Crystal & Symmetry & Method & Cell volume per atom [Å3/atom] \\
\hline
tetragonal Sc$_{6}$CoNi$_{3}$Zn$_{2}$ & I4mm, #107 & DFT-PBEsol & 16.0 \\